Calculations on (Al,P)-codoped HfO2 in the non-polar Pbcn phase, with Al on 3.12% and P on 3.12% of cation sites (cell and ions relaxed to zero stress, single Hf30AlPO64 SQS cell) with DFT (r2SCAN) (remark: not checked against measurements) yield a shortest lattice parameter of the pseudocubic cell of 4.872 Å, an intermediate pseudocubic lattice constant of 5.169 Å and a maximum pseudocubic lattice parameter of 5.681 Å.
With r2SCAN-D4//ωB97X-D3(BJ), we obtain for neutral loss of C2H4 on electron ionization of gaseous Cr(C2H4)(CO)5 (products: Cr(CO)5⁺ + C2H4 + 2 e⁻) (remark: not checked against measurements; the double hybrid and the other functionals disagree; a ground state's spin is unsure) a thermodynamic threshold (T = 0 K) of 9.61 eV.